First-principles data

[r2SCAN] Sr2Fe2OSe2F2 [I4/mmm]: maximum local spin moment = 3.435 Bohr magnetons
[r²SCAN+rVV10] Rb2MnGeS4 [I-42m]: maximum local spin moment = 4.432 Bohr magnetons
[PBEsol+U] AgMn2InTe4 [I-42m], -1.5% biaxial strain in the (001) plane: maximum local spin moment = 4.542 Bohr magnetons
[PBEsol+SOC] cobalt pyroarsenate (Co2As2O7) [C2/m], at 15 GPa: maximum local spin moment = 2.565 Bohr magnetons, maximum absolute local orbital moment = 0.191 Bohr magnetons